DFT results

We ran DFT-HSE06 on ordered Cd0.25Zn0.75Te [Pm, monoclinic] and found that its calculated band-gap energy is 2.00 eV.

When IrPt3Si4 [Pm] (-1.5% biaxial strain in the (001) plane) is calculated with MACE-MPA-0 (machine-learned potential), the mean atomic volume is 14.8 Å³ per atom.

When Mg2Cd2P2BrCl [C2, monoclinic] (+1.5% uniaxial strain along [010], other dimensions held) is calculated with DFT-PBE, the avg. NN distance rNN is 2.484 Å, the shortest Cl–X distance (X in the first shell) is 2.443 Å and the d_max from Cl to its first coordination shell is 2.443 Å.

When Ba2TiNbO6 [P4/mmm] (+2% uniaxial strain along [100]) is calculated with DFT-PBEsol, the calculated band-gap energy is 0.00 eV.

When AlCo3 [P-6m2, hexagonal] is calculated with DFT-PBE, the mean atomic volume is 11.6 Å³ per atom.

When KCo2Al9 [P6/mmm, hexagonal] is calculated with DFT-PBEsol, the mean atomic volume is 17.5 Å³ per atom.

When CdZnAsBr [R3m, rhombohedral] is calculated with PBE+D3(BJ) (remark: without LO-TO splitting), the highest phonon wavenumber at q = 0 (without LO–TO splitting) is 249 cm-1.

We ran revPBE+D3(BJ) on Pb3C2Ge [P21] and found that its density of states within about 0.4 eV of the Fermi energy is 0.218 states/eV per atom.